Formula; Space group; Theory; Average volume per atom [Å^3/atom]
PdPt4Fe5; Pmmm, No. 47; EAM (force field); 13
Cu2ScO4; I41/a, No. 88; HSE06; 10